Simulation summary

GaYN$_2$ [P3m1]
functional: PET-OMAD-S (machine-learned potential)
formation energy from the elements: -0.95 eV/atom

W$_5$Ta$_4$Ti [P4/mmm]
functional: WC
remark: doubtful: it includes the strain energy of another functional's geometry
formation energy from the elements: -0.06 eV/atom

YGe$_2$ [C2/m]
functional: r2SCAN
formation energy from the elements: -0.58 eV/atom

ordered SnTe$_{0.125}$S$_{0.875}$ [Cm]
functional: r2SCAN+rVV10
formation energy from the elements: -0.50 eV/atom